{"formula": "CrAlB", "sg": "Cmcm", "case": "spin-orbit: if heavy", "xc": "DFT (r2SCAN)", "intrinsic (phonon-limited) resistivity along the easy transport direction at room temperature [μΩ·cm]": 17.11, "resistivity anisotropy ρ_max/ρ_min": 6.01, "Ziman resistivity ρ_e-ph at T = 77 K (r²SCAN plus SOC correction, if any) [μΩ·cm]": 1.49, "d ln ρ_e-ph/dT at room temperature (r2SCAN, SOC-corrected where applicable) [% per K]": 0.481, "electron Drude lifetime τ_D at room temperature from r2SCAN, with spin–orbit correction if any [fs]": 45.5, "Drude plasma energy at the r2SCAN level, with any correction for the spin-orbit interaction [eV]": 1.91}
{"formula": "Rb3Zn4As4Br", "sg": "P4/mmm", "xc": "DFT (r2SCAN)", "intrinsic (phonon-limited) resistivity along the easy transport direction at room temperature [μΩ·cm]": 22.32, "resistivity anisotropy ρ_max/ρ_min": 1268.59, "phonon contribution to the resistivity at 77 K (Ziman formula, r2SCAN meta-GGA) [μΩ·cm]": 6.57, "temperature coefficient of the phonon-limited resistivity at room temperature in r2SCAN [% per K]": 0.348, "Drude relaxation time at room temperature (r2SCAN) [fs]": 12.6, "r2SCAN plasma frequency [eV]": 3.40}
{"formula": "tetragonal HfNbBi₂", "sg": "P4mm", "xc": "DFT (r2SCAN)", "intrinsic (phonon-limited) resistivity along the easy transport direction at room temperature [μΩ·cm]": 11.09, "resistivity anisotropy ρ_max/ρ_min": 13.25, "phonon contribution to the resistivity at 77 K (Ziman formula, r2SCAN meta-GGA) [μΩ·cm]": 3.33, "temperature coefficient of the phonon-limited resistivity at room temperature in r2SCAN [% per K]": 0.346, "Drude relaxation time at room temperature (r2SCAN) [fs]": 22.9, "r2SCAN plasma frequency [eV]": 3.65}
{"formula": "trigonal CoNiPt", "sg": "P3₁12", "xc": "DFT (PBEsol)", "intrinsic (phonon-limited) resistivity along the easy transport direction at room temperature [μΩ·cm]": 3.36, "average phonon-limited current spin polarization [%]": 92, "unsigned mean current spin polarisation with phonon scattering alone [%]": 92, "maximum current spin polarization in any direction (electron–phonon scattering only) [%]": 92}
{"formula": "α-ZrSi", "case": "spin-orbit: if heavy", "xc": "DFT (r2SCAN)", "intrinsic (phonon-limited) resistivity along the easy transport direction at room temperature [μΩ·cm]": 19.03, "resistivity anisotropy ρ_max/ρ_min": 1.07, "Ziman resistivity ρ_e-ph at T = 77 K (r²SCAN plus SOC correction, if any) [μΩ·cm]": 1.94, "d ln ρ_e-ph/dT at room temperature (r2SCAN, SOC-corrected where applicable) [% per K]": 0.402, "electron Drude lifetime τ_D at room temperature from r2SCAN, with spin–orbit correction if any [fs]": 30.6, "Drude plasma energy at the r2SCAN level, with any correction for the spin-orbit interaction [eV]": 2.85}
{"formula": "orthorhombic In₃GeO₆", "sg": "Cmc2₁", "xc": "DFT (PBEsol)", "intrinsic (phonon-limited) resistivity along the easy transport direction at room temperature [μΩ·cm]": 19.48, "resistivity anisotropy ρ_max/ρ_min": 1.55, "phonon-limited electrical resistivity at 77 K from the Ziman formula [μΩ·cm]": 2.12, "temperature coefficient of the phonon-limited resistivity at room temperature [% per K]": 0.448, "Drude scattering time τ at room temperature [fs]": 20.7, "plasma frequency (PBEsol) [eV]": 3.07}
{"formula": "monoclinic Cu₄AlSi", "sg": "P2₁/m", "case": "spin-orbit: if heavy", "xc": "DFT (r2SCAN)", "intrinsic (phonon-limited) resistivity along the easy transport direction at room temperature [μΩ·cm]": 4.86, "resistivity anisotropy ρ_max/ρ_min": 1.88, "Ziman resistivity ρ_e-ph at T = 77 K (r²SCAN plus SOC correction, if any) [μΩ·cm]": 0.92, "d ln ρ_e-ph/dT at room temperature (r2SCAN, SOC-corrected where applicable) [% per K]": 0.380, "electron Drude lifetime τ_D at room temperature from r2SCAN, with spin–orbit correction if any [fs]": 23.5, "Drude plasma energy at the r2SCAN level, with any correction for the spin-orbit interaction [eV]": 5.44}
{"formula": "trigonal Ti₂Ag₅B₂", "sg": "P3̄m1", "case": "spin-orbit: if heavy", "xc": "DFT (r2SCAN)", "intrinsic (phonon-limited) resistivity along the easy transport direction at room temperature [μΩ·cm]": 8.02, "resistivity anisotropy ρ_max/ρ_min": 6.08, "Ziman resistivity ρ_e-ph at T = 77 K (r²SCAN plus SOC correction, if any) [μΩ·cm]": 1.57, "d ln ρ_e-ph/dT at room temperature (r2SCAN, SOC-corrected where applicable) [% per K]": 0.388, "electron Drude lifetime τ_D at room temperature from r2SCAN, with spin–orbit correction if any [fs]": 23.1, "Drude plasma energy at the r2SCAN level, with any correction for the spin-orbit interaction [eV]": 4.36}
{"formula": "monoclinic Y₅RhAu₉", "sg": "Cm", "xc": "DFT (PBEsol)", "intrinsic (phonon-limited) resistivity along the easy transport direction at room temperature [μΩ·cm]": 20.87, "resistivity anisotropy ρ_max/ρ_min": 1.41, "phonon-limited electrical resistivity at 77 K from the Ziman formula [μΩ·cm]": 5.22, "temperature coefficient of the phonon-limited resistivity at room temperature [% per K]": 0.344, "Drude scattering time τ at room temperature [fs]": 17.0, "plasma frequency (PBEsol) [eV]": 3.40}
{"formula": "hexagonal Tb₂MgNi₆Al₉", "sg": "P6/mmm", "xc": "DFT (r2SCAN)", "intrinsic (phonon-limited) resistivity along the easy transport direction at room temperature [μΩ·cm]": 8.88, "resistivity anisotropy ρ_max/ρ_min": 4.14, "phonon contribution to the resistivity at 77 K (Ziman formula, r2SCAN meta-GGA) [μΩ·cm]": 2.18, "temperature coefficient of the phonon-limited resistivity at room temperature in r2SCAN [% per K]": 0.386, "Drude relaxation time at room temperature (r2SCAN) [fs]": 18.6, "r2SCAN plasma frequency [eV]": 3.83}
{"formula": "Co3Pt", "sg": "Pmmn", "xc": "DFT (PBEsol)", "intrinsic (phonon-limited) resistivity along the easy transport direction at room temperature [μΩ·cm]": 3.65, "average phonon-limited current spin polarization [%]": 86, "unsigned mean current spin polarisation with phonon scattering alone [%]": 86, "maximum current spin polarization in any direction (electron–phonon scattering only) [%]": 88}
{"formula": "Ba6Zn2Ga", "sg": "Fmmm", "xc": "DFT (r2SCAN)", "intrinsic (phonon-limited) resistivity along the easy transport direction at room temperature [μΩ·cm]": 43.83}
{"formula": "tetragonal YHF", "sg": "P4/nmm", "case": "spin-orbit: if heavy", "xc": "DFT (r2SCAN)", "intrinsic (phonon-limited) resistivity along the easy transport direction at room temperature [μΩ·cm]": 19.81, "resistivity anisotropy ρ_max/ρ_min": 79.72, "Ziman resistivity ρ_e-ph at T = 77 K (r²SCAN plus SOC correction, if any) [μΩ·cm]": 4.01, "d ln ρ_e-ph/dT at room temperature (r2SCAN, SOC-corrected where applicable) [% per K]": 0.397, "electron Drude lifetime τ_D at room temperature from r2SCAN, with spin–orbit correction if any [fs]": 11.8, "Drude plasma energy at the r2SCAN level, with any correction for the spin-orbit interaction [eV]": 3.74}
{"formula": "trigonal Li₄Cu₃Ge₂C₆", "sg": "P321", "case": "spin-orbit: if heavy", "xc": "DFT (r2SCAN)", "intrinsic (phonon-limited) resistivity along the easy transport direction at room temperature [μΩ·cm]": 10.76, "resistivity anisotropy ρ_max/ρ_min": 451.48, "Ziman resistivity ρ_e-ph at T = 77 K (r²SCAN plus SOC correction, if any) [μΩ·cm]": 3.34, "d ln ρ_e-ph/dT at room temperature (r2SCAN, SOC-corrected where applicable) [% per K]": 0.355, "electron Drude lifetime τ_D at room temperature from r2SCAN, with spin–orbit correction if any [fs]": 22.0, "Drude plasma energy at the r2SCAN level, with any correction for the spin-orbit interaction [eV]": 3.71}
{"formula": "YZr3Mn4Fe16", "sg": "P-43m", "xc": "DFT (PBEsol)", "intrinsic (phonon-limited) resistivity along the easy transport direction at room temperature [μΩ·cm]": 29.55, "average phonon-limited current spin polarization [%]": -25, "unsigned mean current spin polarisation with phonon scattering alone [%]": 25, "maximum current spin polarization in any direction (electron–phonon scattering only) [%]": 25}
{"formula": "hexagonal RbAg₂Au₃", "sg": "P6/mmm", "xc": "DFT (r2SCAN)", "intrinsic (phonon-limited) resistivity along the easy transport direction at room temperature [μΩ·cm]": 9.89, "resistivity anisotropy ρ_max/ρ_min": 1.90, "phonon contribution to the resistivity at 77 K (Ziman formula, r2SCAN meta-GGA) [μΩ·cm]": 3.32, "temperature coefficient of the phonon-limited resistivity at room temperature in r2SCAN [% per K]": 0.339, "Drude relaxation time at room temperature (r2SCAN) [fs]": 12.3, "r2SCAN plasma frequency [eV]": 5.25}
{"formula": "C14 Laves phase DyRe₂", "xc": "DFT (PBEsol)", "intrinsic (phonon-limited) resistivity along the easy transport direction at room temperature [μΩ·cm]": 44.20, "resistivity anisotropy ρ_max/ρ_min": 1.23, "phonon-limited electrical resistivity at 77 K from the Ziman formula [μΩ·cm]": 9.38, "temperature coefficient of the phonon-limited resistivity at room temperature [% per K]": 0.350, "Drude scattering time τ at room temperature [fs]": 6.1, "plasma frequency (PBEsol) [eV]": 3.98}
{"formula": "tetragonal LiZr₂Ge₂", "sg": "P4/mbm", "case": "spin-orbit: if heavy", "xc": "DFT (r2SCAN)", "intrinsic (phonon-limited) resistivity along the easy transport direction at room temperature [μΩ·cm]": 38.59, "resistivity anisotropy ρ_max/ρ_min": 2.25, "Ziman resistivity ρ_e-ph at T = 77 K (r²SCAN plus SOC correction, if any) [μΩ·cm]": 9.91, "d ln ρ_e-ph/dT at room temperature (r2SCAN, SOC-corrected where applicable) [% per K]": 0.361, "electron Drude lifetime τ_D at room temperature from r2SCAN, with spin–orbit correction if any [fs]": 11.7, "Drude plasma energy at the r2SCAN level, with any correction for the spin-orbit interaction [eV]": 2.61}
{"formula": "orthorhombic Cu₆AlSi", "sg": "Pmm2", "case": "spin-orbit: if heavy", "xc": "DFT (r2SCAN)", "intrinsic (phonon-limited) resistivity along the easy transport direction at room temperature [μΩ·cm]": 4.39, "resistivity anisotropy ρ_max/ρ_min": 1.86, "Ziman resistivity ρ_e-ph at T = 77 K (r²SCAN plus SOC correction, if any) [μΩ·cm]": 0.87, "d ln ρ_e-ph/dT at room temperature (r2SCAN, SOC-corrected where applicable) [% per K]": 0.373, "electron Drude lifetime τ_D at room temperature from r2SCAN, with spin–orbit correction if any [fs]": 14.8, "Drude plasma energy at the r2SCAN level, with any correction for the spin-orbit interaction [eV]": 7.26}
{"formula": "cubic ZrFe₄Zn", "sg": "F4̄3m", "xc": "DFT (PBEsol)", "intrinsic (phonon-limited) resistivity along the easy transport direction at room temperature [μΩ·cm]": 20.67, "average phonon-limited current spin polarization [%]": 49, "unsigned mean current spin polarisation with phonon scattering alone [%]": 49, "maximum current spin polarization in any direction (electron–phonon scattering only) [%]": 49}
{"formula": "hexagonal Ti₄GeB₄N", "sg": "P6₃/mmc", "xc": "DFT (PBEsol)", "intrinsic (phonon-limited) resistivity along the easy transport direction at room temperature [μΩ·cm]": 32.28, "resistivity anisotropy ρ_max/ρ_min": 1.17, "phonon-limited electrical resistivity at 77 K from the Ziman formula [μΩ·cm]": 2.12, "temperature coefficient of the phonon-limited resistivity at room temperature [% per K]": 0.475, "Drude scattering time τ at room temperature [fs]": 12.5, "plasma frequency (PBEsol) [eV]": 3.31}
{"formula": "tetragonal Ba₂NbO₄", "sg": "P4/mmm", "case": "spin-orbit: if heavy", "xc": "DFT (r2SCAN)", "intrinsic (phonon-limited) resistivity along the easy transport direction at room temperature [μΩ·cm]": 16.55, "resistivity anisotropy ρ_max/ρ_min": 100.30, "Ziman resistivity ρ_e-ph at T = 77 K (r²SCAN plus SOC correction, if any) [μΩ·cm]": 1.77, "d ln ρ_e-ph/dT at room temperature (r2SCAN, SOC-corrected where applicable) [% per K]": 0.471, "electron Drude lifetime τ_D at room temperature from r2SCAN, with spin–orbit correction if any [fs]": 22.6, "Drude plasma energy at the r2SCAN level, with any correction for the spin-orbit interaction [eV]": 2.96}
{"formula": "Sc2SiBSe", "sg": "P-6m2", "xc": "DFT (PBEsol)", "intrinsic (phonon-limited) resistivity along the easy transport direction at room temperature [μΩ·cm]": 12.69, "resistivity anisotropy ρ_max/ρ_min": 8.86, "phonon-limited electrical resistivity at 77 K from the Ziman formula [μΩ·cm]": 1.33, "temperature coefficient of the phonon-limited resistivity at room temperature [% per K]": 0.436, "Drude scattering time τ at room temperature [fs]": 17.5, "plasma frequency (PBEsol) [eV]": 3.94}
{"formula": "rhombohedral Hf₃B₂C₂", "sg": "R3̄m", "xc": "DFT (r2SCAN)", "intrinsic (phonon-limited) resistivity along the easy transport direction at room temperature [μΩ·cm]": 12.74, "resistivity anisotropy ρ_max/ρ_min": 1.12, "phonon contribution to the resistivity at 77 K (Ziman formula, r2SCAN meta-GGA) [μΩ·cm]": 1.12, "temperature coefficient of the phonon-limited resistivity at room temperature in r2SCAN [% per K]": 0.502, "Drude relaxation time at room temperature (r2SCAN) [fs]": 20.0, "r2SCAN plasma frequency [eV]": 4.23}